Q: What does HISS give for an O vacancy with added 2 F near the interface of SiO2 on Si0.75Ge0.25(001) strained to Si (0.4 Å into the amorphous SiO2 from interface 1) (remark: one site in one model; shallow levels aren't counted)?
A: The stable charge from the valence band maximum to the conduction band minimum of Si0.75Ge0.25 is 0.00 e.

Task: estimate the HSE06 hybrid DFT result for an O vacancy near the HfO2/SiO2/Si0.75Ge0.25(001) interface (Si0.75Ge0.25 strained to Si) (2.8 Å into the amorphous SiO2 from interface 1, the upper (001) face of Si0.75Ge0.25 against SiO2, at a site bonded to 2 Si) (remark: one site in one model; shallow levels aren't counted).
Answer: stable charge from the valence band maximum to the conduction band minimum of Si0.75Ge0.25 0.00 e

Task: estimate the HSE06 hybrid DFT result for Al on Si's site near the interface of pseudomorphic Si0.75Ge0.25 on Si(001) (2.1 Å into the Si0.75Ge0.25 from interface 1, at a site bonded to 4 Si) (remark: one site in one model; shallow levels aren't counted).
Answer: stable charge from the valence band maximum to the conduction band minimum of Si0.75Ge0.25 -1 e